| compound | symmetry | case | theory | remark | result |
|---|---|---|---|---|---|
| Cs2MoBr6 | Fm-3m, no. 225 | - | PBEsol+DMFT | - | largest lasting moment of a d shell in the paramagnet 1.913 μB; largest instantaneous moment of a d shell 2.341 μB |
| Hf3Co2Li3 | P-62m, no. 189 | - | PBEsol+DMFT | - | largest lasting moment of a d shell in the paramagnet 0.108 μB; largest instantaneous moment of a d shell 1.414 μB; mass enhancement of the quasiparticles 1.106 |
| MgAgAs-type TiPtGe | - | molybdenum substituting for platinum (Mo_Pt), 1 in every 8 substituted | PBEsol+DMFT | - | largest lasting moment of a d shell in the paramagnet 0.341 μB; largest instantaneous moment of a d shell 1.757 μB |
| Ti2Pt2InSb | I-42d, no. 122 | neutral indium on the titanium site (In_Ti), supercell of 24 atoms | PBEsol+DMFT | - | largest lasting moment of a d shell in the paramagnet 0.163 μB; largest instantaneous moment of a d shell 1.608 μB |
| PbPdF4 | I4/mcm, no. 140 | copper substituting for palladium (Cu_Pd), 1 in every 4 substituted | PBEsol+DMFT | doubtful: the run may have ended in a false, metastable or unconverged electronic or spin state | largest lasting moment of a d shell in the paramagnet 1.834 μB; largest instantaneous moment of a d shell 1.876 μB |
| Mo2WNi3P3 | Amm2 | - | PBEsol+DMFT | - | largest lasting moment of a d shell in the paramagnet 0.167 μB; largest instantaneous moment of a d shell 1.753 μB; mass enhancement of the quasiparticles 1.152 |
| Fe11Co | P-6m2 | - | PBEsol+DMFT | - | largest lasting moment of a d shell in the paramagnet 0.453 μB; largest instantaneous moment of a d shell 1.883 μB |
| LaCoC | P42/mmc, no. 131 | neutral carbon vacancy defect (Vac_C), supercell of 24 atoms | PBEsol+DMFT | - | largest lasting moment of a d shell in the paramagnet 1.122 μB; largest instantaneous moment of a d shell 1.651 μB |